First-principles data

Compound & Symmetry & Functional & Volume [Å³/atom] \\
\hline
Be$_3$ZnTe$_4$ & P$\bar{4}$3m & PET-OMAD-S (machine-learned potential) & 23.6 \\
KAuC$_2$ & P4$_2$/mmc & optB88-vdW & 24.6 \\